Calculated properties

gallium nitride (GaN), In substituting for Ga complexed with Cd substituting for Ga, charge 0, spin 1/2, about Cs symmetry, nucleus: Ga with 4 N at 1.93 to 1.95 Å, 1.95 Å from the atom with the most spin, mean of 2 alike
functional: PBEsol on HSE06 geometries
remark: the isotropic part lacks core polarization
⁶⁹Ga isotropic hyperfine coupling: -42.4 MHz
axial hyperfine coupling constant b of ⁶⁹Ga (with A∥ = a + 2b): 1.47 MHz